ReTe₂ (rhenium ditelluride) [Pa3̄, no. 205] was studied in rev-vdW-DF2, where its energy relative to the trigonal prismatic (2H) structure equals 35.12 meV/atom.